When V6HfScSr8O24 (No. 221) is calculated with DFT-r2SCAN, the maximum local magnetic moment is 0.73 μB, the saturation magnetisation μ_0M_s is 0.12 T, the absolute spin polarisation at the Fermi level is 100 % and the ferromagnetic stabilization energy relative to the lowest competing magnetic order is 8 meV per magnetic atom.

We ran r2SCAN+U+rVV10 on Cs3YAl2V8Si14O46 (P1) and found that its formation energy per atom is -2.91 eV per atom.

We ran r2SCAN+rVV10 on ordered CdTe0.2Se0.8 (No. 44) and found that its energy to release solid Se is 1.44 eV per Se atom.

When Zn2Al5P9 (I-4m2) is calculated with DFT-r2SCAN, the net magnetic moment μ is 0.00 Bohr magnetons per atom.

We ran DFT-r2SCAN on chalcopyrite SnBeP2 and found that its modulus of elasticity in shear is 55 GPa and its Young's modulus (Y) is 134 GPa.

When NiCo3Mn3Hf (No. 166) is calculated with OFR2, the net magnetic moment μ is 1.76 Bohr magnetons per atom.

We ran DFT-r2SCAN on Ti2B2N (No. 166) and found that its bulk modulus B_0 is 270 GPa.

We ran DFT-r2SCAN on Pt3AlO2 (R-3m) (remark: the magnetic order is undecided) and found that its maximum local magnetic moment is 0.30 μB, its saturation magnetisation μ_0M_s is 0.07 T, its absolute spin polarisation at the Fermi level is 17 % and its ferromagnetic stabilization energy relative to the lowest competing magnetic order is 0.0 meV per magnetic atom.

When Ti3Se4 (No. 176) is calculated with DFT-r2SCAN, the maximum local magnetic moment is 0.60 μB, the saturation magnetisation μ_0M_s is 0.00 T, the absolute spin polarisation at the Fermi level is 9 % and the ferromagnetic stabilization energy relative to the lowest competing magnetic order is -4 meV per magnetic atom.

We ran r2SCAN+rVV10 on GeW2S6 (No. 2) and found that its theoretical density is 5.23 g/cm3, its decomposition energy (negative if stable) is 33 meV per atom and its cohesive energy is 5.08 eV per atom.

We ran r2SCAN+U on Mg2FeOsO6 (R3) and found that its modulus of elasticity in shear is 90 GPa and its Young's modulus (Y) is 233 GPa.

We ran DFT-r2SCAN on CrMgC (No. 57) and found that its modulus of elasticity in shear is 77 GPa and its Young's modulus (Y) is 193 GPa.

We ran DFT-r2SCAN on RhHfO5B (No. 113) and found that its average volume per atom is 12.0 A^3/atom.

We ran DFT-r2SCAN on a (0001) slab of GaFe9Lu2 (No. 187) and found that its surface energy γ is 1.73 J/m^2.

When Ra2ThMoO6 (Fm-3m) is calculated with DFT-HSE06, the maximum local magnetic moment is 1.05 μB, the saturation magnetisation μ_0M_s is 0.00 T and the ferromagnetic stabilization energy relative to the lowest competing magnetic order is -36 meV per magnetic atom.

When Au4Bi2S (P21/m) is calculated with r2SCAN+rVV10, the average volume per atom is 22.0 A^3/atom.

We ran DFT-r2SCAN on Ru3Fe2Ge (No. 166) and found that its net magnetic moment μ is 0.75 Bohr magnetons per atom.

When Be5CN2 (No. 166) is calculated with DFT-r2SCAN, the average volume per atom is 7.5 A^3/atom.

We ran DFT-r2SCAN on the (211) surface of MoAl12 (Im-3) and found that its WF is 4.25 eV.

When cubic sodium tetraselenoantimonate is calculated with QSGW with the vertex, the E_g (QSGW with vertex corrections) is 2.70 eV and the smallest direct gap in vertex-corrected quasiparticle self-consistent GW is 2.70 eV.

We ran DFT-r2SCAN on Al2Au5SrAs (No. 11) and found that its average volume per atom is 20.0 A^3/atom.

We ran DFT-r2SCAN on Ga2ZnSiO6 (No. 39) and found that its calculated band-gap energy is 3.63 eV.

We ran r2SCAN+rVV10 on the (001) surface of Cr3Mn2 (I4/mmm) and found that its surface energy γ is 1.73 J/m^2.

When VSI (C2/m) is calculated with r2SCAN+rVV10 fit to orders, the magnon bandwidth from energy mapping is 475 meV, the Curie–Weiss temperature Θ_CW from exchange parameters fitted to magnetic orderings is 1049 K and the mean-field magnetic transition temperature from exchange constants fitted to the energies of spin configurations is 1049 K.